First-principles data

With r²SCAN with half a core hole, we obtain for an O atom (neighbours Ga at 1.79 Å (which has 4 O), Zn at 1.91 Å (4 O), Zn at 1.96 Å (4 O)) in InGaZnO4 (amorphous, low density, 5.24 g/cm³) (undefected host, quenched structure no. 1, broadening width 1 eV, energies corrected to reproduce the experimental peak in ZnO) (remark: such values missed their lab check; a learned potential made the glass) an E_onset (O K-edge, σ = 0.25 Mb) of 532.36 eV, an absorption-weighted mean photon energy ⟨E⟩ at the O K edge from 528 to 548 eV of 538.88 eV, an energy of the 1st of 2 peaks in the oxygen K-edge X-ray absorption spectrum of 534.6 eV and an energy of the 2nd of 2 peaks in the O K-edge XANES of 536.8 eV.